First-principles data

| Formula | Space group | System | Method | Mean Fermi velocity [×10⁵ m/s] |
|---|---|---|---|---|
| Re3Ge7 | Cmcm, no. 63 | relaxed using the r2SCAN functional, a the shortest axis and c the longest | GGA-PBEsol | 2.62 |